Task: estimate the revPBE result for Ta2AsP [Pc] (remark: doubtful: it includes the strain energy of another functional's geometry).
Answer: energy of mixing from TaP and TaAs in the I41md structure 22.73 meV/atom